Formula & Symmetry & Case & Method & Remark & Principal ¹³C hyperfine value (smallest in size) [MHz] & Principal ¹³C hyperfine value (middle in size) [MHz] & Principal ¹³C hyperfine value (largest in size) [MHz] & Core-polarization part of the isotropic ¹³C hyperfine coupling [MHz] \\
\hline
3C-SiC & F-43m, cubic & point defect Au_Si, 3C polytype, charge +1, spin 1, about C1 symmetry, nucleus: C with 3 Si at 1.86 to 1.87 Å and 1 Au at 2.12 Å, with the most spin & HSE06 hybrid DFT & the ground state is unsure & -0.17 & 4.02 & 54.2 & -22.1 \\